Q: What does SevenNet-l3i5+D3(BJ) (machine-learned potential) give for rhombohedral CdMgSe₃Zn [R3m] (remark: without LO-TO splitting)?
A: The highest-frequency Γ mode without LO–TO splitting is 283 cm⁻¹.